{"formula": "K4SeS3", "sg": "P3m1, No. 156", "xc": "RPA@r2SCAN", "enthalpy of mixing ΔH_mix from the P63/mmc end members KS and KSe [meV per atom]": 0.914}